Simulation summary

r2SCAN+U gives NiSnGe2O7 in P1 a volume of 12.0 Å³ per atom.

r2SCAN predicts that a Rb3ReO5(001) slab in P-421m has a surface energy of 0.38 J/m².

r2SCAN+rVV10 gives Zn3TeS2 in Cmc21 a computed least direct gap of 2.40 eV.

r2SCAN predicts that Cu2ZnTiTe4 in P-42m (temperature: 300) has a lattice thermal conductivity in its best direction at 300 K by the Boltzmann equation in r2SCAN of 5.06 W/(m K), a mean lattice thermal conductivity with one isotope of each element at 300 K by the Boltzmann equation in r2SCAN of 5.16 W/(m K), a share of the heat-carrying phonons' scattering that is by four-phonon collisions at 300 K by the Boltzmann equation in r2SCAN of 11.5 %, a free path beyond which half of the heat is carried at 300 K by the Boltzmann equation in r2SCAN of 88.0 nm, a lattice thermal conductivity along a at 300 K by the Boltzmann equation in r2SCAN of 5.06 W/(m K) and a lattice thermal conductivity along b at 300 K by the Boltzmann equation in r2SCAN of 5.06 W/(m K).

r2SCAN gives Mg6AgZn3 in P63mc a density of 3.87 g/cm³, an energy above competing phases of 51 meV/atom, a cohesive energy of 1.83 eV/atom and a states at Fermi level of 0.29 per eV per atom.

HSE06 gives CuSCN in P63mc a formation energy of 0.13 eV per atom.

Boltzmann equation in the hybrid HSE06 predicts that Ni(NO3)2 in P21/c (temperature: 300) (remark: without scattering by spins) has a mean lattice thermal conductivity in HSE06 at 300 K of 2.18 W/(m K), a lattice thermal conductivity in its worst direction at 300 K by the Boltzmann equation in HSE06 of 1.33 W/(m K) and a ratio of the best direction's lattice thermal conductivity to the worst's at 300 K by the Boltzmann equation in HSE06 of 2.16.

r2SCAN predicts that Fe2AlSi3 in P21/c has a volume of 12.9 Å³ per atom.

r2SCAN predicts that AgCdZn2 in Cmcm has a bulk modulus of 88 GPa.

HSE06 predicts that Ag4AsSe4Cl in P21 has a computed least direct gap of 1.40 eV and a computed band gap with spin-orbit coupling of 1.36 eV.

PBEsol predicts that half-Heusler MgCuSb has a formation energy of -0.29 eV per atom.

r2SCAN predicts that Zr2GeO6 in Pbcn has a hole mass in the heaviest direction of 17.79 mₑ, a holes' distance to the next band at their edge of 0.05 eV, a holes' least distance to the next band, among the states near their edge of 0.00 eV and a distance from the holes' edge to the other spin's of 0.00 eV.